Simulation summary

AuAl (P21/m), Au_i center, Au-Al split interstitial on the Al site, lowest-energy configuration found, cell with β = 92° | RPBE + dilute-defect thermodynamics (remark: not checked against measurements) | effective formation energy at 300 °C in the stoichiometric crystal 1.72 eV | apparent activation energy of defect formation at 300 °C for a 0.2 at.% Al excess 2.07 eV | apparent activation energy of defect formation at 300 °C for a 0.2 at.% Au excess 1.16 eV
a-SiO2 slab with 4.1 surface OH per nm², reaction O-[C4H12NSi]* + Ti(NMe2)4 → O-Ti(NMe2)3* + [C4H12NSi]NMe2 (Ti(NMe2)4 = tetrakis(dimethylamido)titanium) at a full inhibitor layer of bis(dimethylamino)dimethylsilane (bound by SiMe2(NMe2)2 + H* → SiC4H12N* + C2H7N; 2.1 per nm²), less one molecule per cell,, A = 1.45 nm², P = 10 Pa | transition-state theory on optB88-vdW//r2SCAN+rVV10 (remark: not checked against measurements; a higher saddle may lie on the way; an unconfirmed saddle; one patch of a glass that a learned potential made; the reference layer relaxed to a lower form; the slab has a lower form; with estimated vibrations) | common logarithm of the forward reaction rate coefficient (per second, from the adsorbed state) at 250 °C -2.6
separation of gas-phase Ag(PF3) into neutral Ag and PF3 fragments | PBE0-D3(BJ)//ωB97X-D3(BJ) (remark: not checked against measurements) | dissociation energy at 0 K 0.13 eV
polar dissociation of an isolated Pt(PF3)3 molecule to Pt(PF3)2⁺ and PF3⁻ by electron impact | PBE0-D3(BJ)//ωB97X-D3(BJ) (remark: not checked against measurements) | thermodynamic energy threshold E_thr at 0 K 10.18 eV